DFT results

With DFT-PBEsol, we obtain for Al-site S in the Σ5 (210)/[001] symmetric tilt GB of NiAl with the CsCl structure (1.36 solutes per nm² of boundary) (remark: not checked against measurements) an E_seg at the most stable site vs. the same site type in bulk NiAl (negative if bound) of -1.64 eV.